Computed values

* non-crystalline SiO2 with 2.1 O–Si(CH3)3 and 2.1 OH per nm², recoil ejection of Si(CH3)3 from the surface, kick along the outward normal to the group Si(CH3)3 as a whole, which has 1 Si-O bond to the surface and whose Si lies 2.09 Å below the highest atom, 1.45 nm² cell at 0 K: r2SCAN meta-GGA (remark: a learned potential made the glass) length of its Si-O bond to the surface (before the kick) 1.66 Å, mean Si-C bond length within the group (before the kick) 1.86 Å, mean C-H bond length within the group (before the kick) 1.09 Å, total Bader charge of the group (before the kick) 0.84 e, Bader charge of the kicked Si (before the kick) 2.89 e, mean Bader charge of the O bonded to it (before the kick) -1.63 e